Computed values

Al₉Cu₂Ir (P4/mmm, tetragonal), tin substitutional on aluminum (site 4 of 4), 1/36 substitution
functional: HISS
density of states within about 0.4 eV of the Fermi energy: 0.260 states/eV per atom

A15 AlV₃, chromium substitutional on aluminum, 1/8 substitution
functional: r2SCAN+rVV10
density of states within about 0.4 eV of the Fermi energy: 1.120 states/eV per atom
spin polarization P close to the Fermi level: -11.87 %
net spin magnetisation per cell: 11.22 μB
maximum spin magnetic moment on a single atom: 1.584 μB

MoWCr₂C₄ (Pmm2, orthorhombic), neutral chromium monovacancy (site 1 of 2), supercell of 32 atoms
functional: r2SCAN
density of states within about 0.4 eV of the Fermi energy: 0.342 states/eV per atom

CaCu4As2 (R-3m)
functional: r2SCAN+SOC
density of states within about 0.4 eV of the Fermi energy: 0.197 states/eV per atom

Ir₂TaTi₅ (P-4m2, tetragonal)
functional: optB86b-vdW
density of states within about 0.4 eV of the Fermi energy: 1.197 states/eV per atom

InPt₄Ba (F-43m, cubic), neutral indium-on-barium antisite, supercell of 24 atoms
functional: HSE06
density of states within about 0.4 eV of the Fermi energy: 0.315 states/eV per atom

AlCoF₆ (R-3, rhombohedral), silicon substitutional on aluminum, 1/4 substitution
functional: r2SCAN
remark: doubtful: the run may have ended in a false, metastable or unconverged electronic or spin state
density of states within about 0.4 eV of the Fermi energy: 0.225 states/eV per atom
spin polarization P close to the Fermi level: -100 %
net spin magnetisation per cell: 15 μB
maximum spin magnetic moment on a single atom: 3.144 μB

Ba3Sc2NbO9 (P-3m1), neutral Sc vacancy, 30-atom cell
functional: r2SCAN+SOC
density of states within about 0.4 eV of the Fermi energy: 0.867 states/eV per atom

Mo₂WTaN₄ (C2, monoclinic), neutral carbon interstitial, supercell of 24 atoms
functional: LAK
density of states within about 0.4 eV of the Fermi energy: 0.384 states/eV per atom

Pb₃Zr₅P (P6₃/mcm, hexagonal), neutral lead monovacancy, supercell of 36 atoms
functional: HSEsol
density of states within about 0.4 eV of the Fermi energy: 0.503 states/eV per atom

rutile-type tungsten dioxide
functional: r2SCAN+SOC
density of states within about 0.4 eV of the Fermi energy: 0.266 states/eV per atom

InGa₂NiLu₃Ge₂ (Amm2, orthorhombic)
functional: PBEsol
density of states within about 0.4 eV of the Fermi energy: 0.421 states/eV per atom
enthalpy of mixing ΔH_mix from the P-62m end members Lu₃NiGa₂Ge₃ and Lu₃NiGa₂In₃: 8.293 meV atom⁻¹